Computed values

With r²SCAN, we obtain for TaNiSi2 [Cmcm] a crystal density of 9.011 g cm⁻³, a ⟨dNN⟩ of 2.309 Å, a lattice parameter a of 3.457 Å, a b of 16.86 Å, a c-axis lattice parameter of 3.741 Å and an average distance from the Ta site to its 14 nearest neighbors of 2.911 Å.
Calculations on tetragonal TiRu8 [#139] with r²SCAN yield a crystal density of 11.39 g cm⁻³, a ⟨dNN⟩ of 2.638 Å, a lattice parameter a of 8.110 Å, a c-axis lattice parameter of 3.796 Å and an average distance from the Ti site to its 12 nearest neighbors of 2.736 Å.
With HSE06+D3, we obtain for GeH4 [I-43m] a crystal density of 1.620 g cm⁻³ and a ⟨dNN⟩ of 1.523 Å.
Calculations on orthorhombic Pb2Hg3S4Se [#44] with HSE06 yield a crystal density of 6.683 g cm⁻³, a ⟨dNN⟩ of 2.647 Å, a lattice parameter a of 4.356 Å, a b of 4.410 Å, a c-axis lattice parameter of 31.64 Å and an average distance from the Pb site to its 4 nearest neighbors of 2.864 Å.
Calculations on tetragonal Hf2VW3 [#123] with r²SCAN yield a crystal density of 15.56 g cm⁻³, a ⟨dNN⟩ of 2.766 Å, a lattice parameter a of 3.208 Å, a c-axis lattice parameter of 9.947 Å and an average distance from the Hf site to its 14 nearest neighbors of 3.039 Å.
With HSE06, we obtain for RbScSSe [R3m] a crystal density of 3.868 g cm⁻³, a ⟨dNN⟩ of 2.826 Å, a lattice parameter a of 3.933 Å, a c-axis lattice parameter of 23.21 Å and an average distance from the Rb site to its 6 nearest neighbors of 3.334 Å.
Calculations on orthorhombic NbRu2Al6 [#69] with PBEsol yield a crystal density of 5.746 g cm⁻³, a ⟨dNN⟩ of 2.606 Å, a lattice parameter a of 4.521 Å, a b of 8.595 Å, a c-axis lattice parameter of 13.59 Å and an average distance from the Nb site to its 14 nearest neighbors of 2.859 Å.
With PBEsol, we obtain for rhombohedral Li3NbSeTe3 [#160] a crystal density of 3.615 g cm⁻³, a ⟨dNN⟩ of 2.536 Å, a lattice parameter a of 8.822 Å, a c-axis lattice parameter of 11.77 Å and an average distance from the Li site to its 6 nearest neighbors of 2.886 Å.
Calculations on orthorhombic Pb3Si6C [#44] with r²SCAN yield a crystal density of 5.796 g cm⁻³, a ⟨dNN⟩ of 2.366 Å, a lattice parameter a of 3.922 Å, a b of 3.991 Å, a c-axis lattice parameter of 29.37 Å and an average distance from the Pb site to its 4 nearest neighbors of 2.595 Å.
With PBEsol, we obtain for CdSeO4 [Pmn21] a crystal density of 5.194 g cm⁻³, a ⟨dNN⟩ of 1.762 Å, a lattice parameter a of 6.571 Å, a b of 4.969 Å, a c-axis lattice parameter of 5.001 Å and an average distance from the Se site to its 4 nearest neighbors of 1.670 Å.
Calculations on C5H5N3S [P-1] with HSE06+D3 yield a crystal density of 1.519 g cm⁻³, a ⟨dNN⟩ of 1.180 Å, a lattice parameter a of 5.904 Å, a c-axis lattice parameter of 7.487 Å and a d_avg (S site to first-shell neighbours) of 1.663 Å.
With r²SCAN, we obtain for Sr2CaGa2As4 [C2/m] a crystal density of 4.764 g cm⁻³, a ⟨dNN⟩ of 2.675 Å, a lattice parameter a of 15.67 Å, a b of 4.114 Å, a c-axis lattice parameter of 7.476 Å and an interaxial angle β in the conventional cell of 108.9 deg.
With PBEsol, we obtain for monoclinic Ca2IrInO6 [#12] a crystal density of 6.492 g cm⁻³, a ⟨dNN⟩ of 2.052 Å, a lattice parameter a of 9.525 Å, a b of 5.583 Å, a c-axis lattice parameter of 5.612 Å and an interaxial angle β in the conventional cell of 124.1 deg.
With HSE06, we obtain for MgBe2Zn2S5 [R3m] (R3m order with 30% unlike pairs) a crystal density of 3.056 g cm⁻³, a ⟨dNN⟩ of 2.218 Å, a lattice parameter a of 3.697 Å and a c-axis lattice parameter of 91.81 Å.
Calculations on Pt5NiAl6 [Cmmm] with r²SCAN yield a crystal density of 11.82 g cm⁻³, a ⟨dNN⟩ of 2.583 Å, a lattice parameter a of 4.290 Å, a b of 12.88 Å, a c-axis lattice parameter of 6.077 Å and an average distance from the Pt site to its 8 nearest neighbors of 2.639 Å.
With PBEsol, we obtain for KLuTe4 [P4/nbm] a crystal density of 6.213 g cm⁻³, a ⟨dNN⟩ of 3.003 Å, a lattice parameter a of 6.676 Å, a c-axis lattice parameter of 8.688 Å and an average distance from the Lu site to its 8 nearest neighbors of 3.105 Å.